DFT results

LaHfCo10 in Pmmm, neutral Co vacancy (site 3 of 5), 24-atom cell | r2SCAN+rVV10 | DOS near E_F (about ±0.4 eV) 0.872 states/eV per atom | spin polarisation near the Fermi level -59.82 % | total spin magnetic moment of the cell 28.15 μ_B | largest single-site spin moment (m_max) 1.847 μ_B
Ca3Ag2Zn7 in C2/m, #12, neutral antisite Ca on the Ag sublattice, 36-atom cell | PBEsol | DOS near E_F (about ±0.4 eV) 0.456 states/eV per atom